Task: estimate the r2SCAN+rVV10 result for K<sub>3</sub>S<sub>3</sub>SbSe in R3c.
Answer: mean phonon frequency (K) 111 cm-1, mean phonon frequency (Sb) 160 cm-1, mean phonon frequency (Se) 118 cm-1 and mean phonon frequency (S) 207 cm-1

Q: What does r2SCAN+U give for Sr3CaMn2O8 in P4mm?
A: The mean phonon frequency (Sr) is 157 cm-1, the mean phonon frequency (Ca) is 187 cm-1, the mean phonon frequency (Mn) is 331 cm-1 and the mean phonon frequency (O) is 392 cm-1.

Q: What does r2SCAN meta-GGA give for Al<sub>2</sub>CNOSc in R-3m?
A: The mean phonon frequency (Sc) is 268 cm-1, the mean phonon frequency (Al) is 405 cm-1, the mean phonon frequency (C) is 599 cm-1, the mean phonon frequency (O) is 462 cm-1 and the mean phonon frequency (N) is 589 cm-1.

Task: estimate the r2SCAN+U result for Ba<sub>4</sub>FeO<sub>8</sub>Ru in Cmmm.
Answer: mean phonon frequency (Ba) 110 cm-1, mean phonon frequency (Fe) 221 cm-1, mean phonon frequency (Ru) 260 cm-1 and mean phonon frequency (O) 355 cm-1

Task: estimate the r2SCAN meta-GGA result for Se<sub>4</sub>Ti<sub>11</sub> in C2/m.
Answer: mean phonon frequency (Ti) 210 cm-1 and mean phonon frequency (Se) 187 cm-1

Task: estimate the r2SCAN meta-GGA result for Ca(HSeO<sub>3</sub>)<sub>2</sub>·H<sub>2</sub>O in P-1.
Answer: mean phonon frequency (Ca) 208 cm-1, mean phonon frequency (H) 1632 cm-1, mean phonon frequency (Se) 245 cm-1 and mean phonon frequency (O) 418 cm-1

Task: estimate the r2SCAN+U result for FeLiO<sub>10</sub>Se<sub>4</sub> in Pnc2.
Answer: mean phonon frequency (Li) 298 cm-1, mean phonon frequency (Fe) 230 cm-1, mean phonon frequency (Se) 247 cm-1 and mean phonon frequency (O) 416 cm-1

Q: What does r2SCAN meta-GGA give for Sc<sub>5</sub>Sn<sub>3</sub> in P6<sub>3</sub>/mcm?
A: The mean phonon frequency (Sc) is 182 cm-1 and the mean phonon frequency (Sn) is 121 cm-1.

Q: What does r2SCAN+U give for Ca2Cr2O5 in Ima2?
A: The mean phonon frequency (Ca) is 210 cm-1, the mean phonon frequency (Cr) is 311 cm-1 and the mean phonon frequency (O) is 411 cm-1.

Task: estimate the r2SCAN+rVV10 result for HfIn<sub>3</sub>Sc<sub>3</sub>Se<sub>8</sub> in R-3m.
Answer: mean phonon frequency (Sc) 197 cm-1, mean phonon frequency (In) 53 cm-1, mean phonon frequency (Hf) 104 cm-1 and mean phonon frequency (Se) 136 cm-1

Task: estimate the r2SCAN meta-GGA result for Ag2ZnSiS4 in Pc.
Answer: mean phonon frequency (Ag) 69 cm-1, mean phonon frequency (Zn) 141 cm-1, mean phonon frequency (Si) 383 cm-1 and mean phonon frequency (S) 266 cm-1

Task: estimate the r2SCAN meta-GGA result for Cs<sub>2</sub>O<sub>7</sub>U<sub>2</sub> in C2/m.
Answer: mean phonon frequency (Cs) 61 cm-1, mean phonon frequency (U) 156 cm-1 and mean phonon frequency (O) 362 cm-1